Calculated properties

Mn8B3C in P422 by DFT-HSE06 -> volume 8.3 Å^3/atom
Zr₅Zn in P6̄2m by DFT-PBEsol -> volume 20.9 Å^3/atom
AgAlSiSe₄ in I4̄ by PBEsol+SOC -> effective mass of electrons 0.19 m_0
ZrTiW₄Mo₆ in C2/m by DFT-PBEsol -> ΔHf -0.06 eV per atom
HfMoCu in P4/nmm by DFT-HSE06 (remark: without LO-TO splitting) -> highest phonon wavenumber at q = 0 (without LO–TO splitting) 293 cm-1
Li₃SbSe₂S₂ in Fmm2 by DFT-PBEsol -> VRH shear modulus G 10.65 GPa, polycrystalline Young's modulus (Hill) 28.40 GPa, highest Gamma-point phonon wavenumber of the calculated cell 408.0 cm-1, E_mix (ref. Li₃SbS₄ and Li₃SbSe₄, both I4̄2m) 2.058 meV per atom, Hill-averaged Poisson ratio 0.334, isotropic aggregate VP 3.595 km/s
ScGaCu₂O₄ in P3̄m1, superlattice with a 1 + 1 repeat by DFT-r2SCAN -> density 5.331 g/cc, nearest-neighbor distance averaged over all atoms 1.894 Å, cell parameter a 3.099 Å, length of lattice vector c 11.45 Å, average nearest-neighbor distance around Sc (CN = 6) 2.087 Å, average nearest-neighbor distance around Ga (CN = 6) 2.034 Å
MoCu in Pmma by PET-OMAD-S (machine-learned potential) -> volume 13.4 Å^3/atom
NaMgBiO₄ in I4̄, at 20 GPa by optB86b-vdW -> volume 11.2 Å^3/atom
Mn2NiSi in P4/mmm by RPA@PBEsol (remark: doubtful: it includes the strain energy of another functional's geometry) -> ΔHf -0.24 eV per atom
t-ZrO₂ by PET-OMAD-S (machine-learned potential) -> elastic stiffness c44 40.82 GPa, Hill-averaged Poisson ratio 0.308, isotropic aggregate VP 6.865 km/s, aggregate shear-wave velocity VS 3.617 km/s, Debye temperature (elastic) 540.0 K; vs measured: Poisson's ratio 0.31 (tetragonal, TZP ceramic); ZrO2 (phase not stated): longitudinal speed of sound 7020 m/s (ceramic, sample density 5.70 g/cm3), transverse speed of sound 3660 m/s (ceramic, sample density 5.70 g/cm3)
ScBr₂I in Cmcm by DFT-r2SCAN -> compression modulus 11 GPa
CaFeOS in P2₁ by DFT-r2SCAN -> density 3.414 g/cc, nearest-neighbor distance averaged over all atoms 2.127 Å, cell parameter a 3.776 Å, b lattice parameter 5.729 Å, length of lattice vector c 6.744 Å, β (conventional cell) 106.2 °
2H-TaSe2 in P63/mmc by rev-vdW-DF2 -> wavenumber of the lowest-lying optical phonon at the Brillouin zone centre (negative if imaginary) 13.74 cm-1
Na₂Li₂TiO₄ in C2/m, lattice parameters set to Na₂Li₂HfO₄ values by DFT-HSE06 -> theoretical E_gap 4.26 eV
Mg2Ni4AsP3 in Amm2 by PBEsol+DMFT -> largest paramagnetic-state d-shell local moment at long times 0.041 μB, maximum equal-time d-shell moment 0.956 μB, quasiparticle mass renormalization 1.183
Ba₂Bi₂O₅ in P2₁/c by DFT-PBEsol (remark: without LO-TO splitting) -> highest phonon wavenumber at q = 0 (without LO–TO splitting) 576 cm-1
KLiZnTe₂ in P3m1 by SCAN0 -> theoretical E_gap 2.55 eV
Sr₂SiN₂F₂ in P3̄m1 by TASK -> effective mass of electrons 0.82 m_0
TaVCN in P3̄m1 by PET-MAD-S 1.6 (machine-learned potential) -> VRH shear modulus G 188.7 GPa, polycrystalline Young's modulus (Hill) 455.5 GPa, elastic stiffness c11 435.1 GPa, elastic stiffness c12 54.72 GPa, elastic stiffness c13 226.2 GPa, elastic stiffness c33 581.7 GPa
HfZrTa₂Ge₂ in I4mm, +1% [110] uniaxial strain by MACE-MPA-0 (machine-learned potential) -> wavenumber of the lowest-lying optical phonon at the Brillouin zone centre (negative if imaginary) 82.37 cm-1
CrAl₄ in Im3̄m by DFT-PBEsol -> Hill-averaged Poisson ratio 0.203, isotropic aggregate VP 7.930 km/s, aggregate shear-wave velocity VS 4.841 km/s, Debye temperature (elastic) 607.8 K
CdHg₂ZnTe₄ in Amm2 by DFT-PBEsol -> compression modulus 43 GPa
LuScIn₂N₄ in R3̄m by DFT-r2SCAN -> mh* (harmonic average over directions) 0.423 m_0
Y₂Ni₂Sn in Immm by AM05 -> average DOS within approximately ±0.2 eV of the Fermi level 0.734 states/eV per atom
V3Re in Fm-3m by DFT-r2SCAN -> average DOS within approximately ±0.2 eV of the Fermi level 0.956 states/eV per atom, ⟨vF⟩ 4.615 10⁵ m/s
Ca₂Sn₂GeP in P4mm by HSE03 -> theoretical E_gap 0.00 eV
CsK2BiF6 in R3, at 6 GPa by PET-MAD-S 1.6 (machine-learned potential) -> volume 17.9 Å^3/atom
PdRh2Pt in I-4m2 by r2SCAN+SOC -> volume 14.4 Å^3/atom
CuBC₄N₄ in P4̄3m, biaxially strained by -2.4% in the (001) plane by DFT-r2SCAN -> static k value 3.3
CrPdNi4 in F-43m by DFT-PBEsol (remark: not the ground state) -> magnetization M 0.26 μB/atom
Cd2GeO4 in I-42m by DFT-PBEsol -> Debye temperature (elastic) 235.1 K